First-principles data

Crystal; Symmetry; Case; Functional; Remark; Surface energy [J/m²]
Bi2Ti(100); No. 70; 5.7 Å thick; r²SCAN+SOC; doubtful: it includes the strain energy of another functional's geometry; 0.48
CrV5(10-10); No. 194; 12.8 Å thick; DFT-LDA; doubtful: it includes the strain energy of another functional's geometry; 3.07
CoCu2Ni(11-20); No. 160; 7.4 Å thick; SOGGA; doubtful: it includes the strain energy of another functional's geometry; 2.48
Al2NiTi(11-20); No. 156; 5.6 Å thick; r2SCAN meta-GGA; -; 1.49
AuBa2(100); No. 140; 11.8 Å thick; r²SCAN+rVV10; -; 0.37
Al2GaInO6(001); No. 15; 5.2 Å thick; TM; doubtful: it includes the strain energy of another functional's geometry; 1.27
AgPd3(111); No. 221; 11.3 Å thick; BEEF-vdW; doubtful: it includes the strain energy of another functional's geometry; 1.15
BeP2Rb4(11-20); No. 166; 11.5 Å thick; r2SCAN meta-GGA; -; 0.31
TiCoGa2; Cmcm; (001) surface, 12.3 Å film; DFT-LDA; doubtful: it includes the strain energy of another functional's geometry; 2.21
LiO3; Imm2; (100) surface, 6.8 Å film; DFT (PBEsol); -; 0.30
Ag3Al; P-6m2; (11-20) surface, 8.7 Å film; EAM (force field); -; 1.09
YIrGa; Pnma; (001) surface, 15.4 Å film; PET-OMat-S (machine-learned potential); -; 1.31
Cu2Ta(11-20); No. 191; 4.2 Å thick; DFT (PBEsol); -; 2.29
AgBa2(100); No. 139; 12.2 Å thick; DFT (PBEsol); -; 0.57
AlCa4Zn2(0001); No. 166; 8.4 Å thick; PET-MAD-S 1.6 (machine-learned potential); -; 0.49
Cs2H6Si(11-20); No. 164; 11.5 Å thick; DFT-LDA; doubtful: it includes the strain energy of another functional's geometry; 0.35
sodium metagallate (NaGaO2); No. 122; (110) face, 3.7 Å thick; SCAN; doubtful: it includes the strain energy of another functional's geometry; 0.80
MgTiZn2(110); No. 225; 4.5 Å thick; mBEEF; doubtful: it includes the strain energy of another functional's geometry; 1.17
AlGa4Ni5(110); No. 123; 6.1 Å thick; DFT-LDA; doubtful: it includes the strain energy of another functional's geometry; 1.58
InPt2Y(010); No. 11; 6.5 Å thick; PET-MAD-S 1.6 (machine-learned potential); -; 1.37
NSc2(11-20); No. 166; 9.6 Å thick; DFT-LDA; doubtful: it includes the strain energy of another functional's geometry; 1.93
Ru5Rh; P-6m2; (11-20) surface, 6.7 Å film; HSE06 hybrid DFT; doubtful: it includes the strain energy of another functional's geometry; 3.57
MoTaW2(010); No. 44; 9.0 Å thick; MACE-MPA-0 (machine-learned potential); -; 3.07
Cr2MoW3(101); No. 123; 8.7 Å thick; DFT (PBEsol); -; 3.77
CuGaIrPd(110); No. 216; 10.6 Å thick; HISS; doubtful: it includes the strain energy of another functional's geometry; 1.83
InNi4Sn6(001); No. 121; 9.4 Å thick; PET-OMat-S (machine-learned potential); -; 0.52
NaSe2Sm(11-20); No. 166; 8.4 Å thick; DFT (PBEsol); -; 0.70
BaGe2NiSn(100); No. 107; 6.9 Å thick; SevenNet-0 (machine-learned potential); -; 0.43
Zr2Co2Al; Immm; (010) surface, 15.6 Å film; HSE06 hybrid DFT; doubtful: it includes the strain energy of another functional's geometry; 2.16
GaNi2SbZr2(110); No. 122; 4.2 Å thick; HSE06 hybrid DFT; doubtful: it includes the strain energy of another functional's geometry; 1.88
CsCl-type zirconium cobalt(110); -; 11.1 Å thick; r2SCAN meta-GGA; not the ground state; 1.99
Hf5Zn3; P4/mmm; (110) surface, 6.8 Å film; MACE-MPA-0 (machine-learned potential); -; 1.69